| Crystal | Method | Result |
|---|---|---|
| Fm3̄m Li₂O(111)/R3̄m Bi₂GeTe₄(0001) heterointerface | r2SCAN+rVV10 with HSE06 band edges | valence band offset E_v(film) − E_v(substrate) -0.44 eV |
| F4̄3m GaSb(111)B/P6₃mc CdSe(0001)A heterointerface | r2SCAN+rVV10 with HSE06 band edges | valence band offset E_v(film) − E_v(substrate) 1.53 eV; conduction band offset E_c(film) − E_c(substrate) 0.69 eV |
| Fm3̄m ZrO₂(111)/P6₃mc InN(0001)A heterointerface | r2SCAN+rVV10 with HSE06 band edges | valence band offset E_v(film) − E_v(substrate) -2.40 eV; conduction band offset E_c(film) − E_c(substrate) 1.91 eV |
| R3̄m KLaTe₂(0001)/C2/c Nb₂O₅(100) heterointerface | r2SCAN+rVV10 with HSE06 band edges | valence band offset E_v(film) − E_v(substrate) 4.03 eV; conduction band offset E_c(film) − E_c(substrate) 1.88 eV |
| P4/nmm LaOBr(001)/I4₁/a BaWO₄(001) heterointerface | r2SCAN+rVV10 with HSE06 band edges | valence band offset E_v(film) − E_v(substrate) 0.74 eV; conduction band offset E_c(film) − E_c(substrate) -0.45 eV |
| Pm3̄m Na₃OCl(110)/R3m BaTiO₃(112̄0) heterointerface | r2SCAN+rVV10 with HSE06 band edges | valence band offset E_v(film) − E_v(substrate) 2.27 eV; conduction band offset E_c(film) − E_c(substrate) 2.26 eV |
| P6₃/mmc WS₂(0001)/Amm2 BaTiO₃(100) heterointerface | r2SCAN+rVV10 with HSE06 band edges | valence band offset E_v(film) − E_v(substrate) 1.67 eV; conduction band offset E_c(film) − E_c(substrate) -0.35 eV |
| R-3c Ba3W2O9(11-20) on P42/mnm TiO2(100) | r2SCAN+rVV10 with HSE06 band edges | valence band offset E_v(film) − E_v(substrate) 0.63 eV; conduction band offset E_c(film) − E_c(substrate) 2.18 eV |